DFT results

HSE06 on r2SCAN geometries run on cubic Si (Fd-3m, no. 227), cleavage through a sheet of interstitial Cu in the (111) plane, 1 Cu per 4 primitive in-plane unit cells (planar density 1.95 × 10¹⁴ cm⁻²), electrically neutral cell, fracture plane between layers initially 2.36 Å apart (remark: not checked against measurements; may depend on the slab's thickness; less certain, as the guest may lift the face's reconstruction) finished: relaxed ΔW_sep per Cu atom (bulk-to-surface E_seg, negative if embrittling) = -1.54 eV, relative change in relaxed work of separation with respect to the pure crystal = -15.7 %